Simulation summary

| compound | space group | theory | remark | enthalpy of formation [eV per atom] |
|---|---|---|---|---|
| MoPt2 | Immm, #71 | WC | doubtful: it includes the strain energy of another functional's geometry | -0.39 |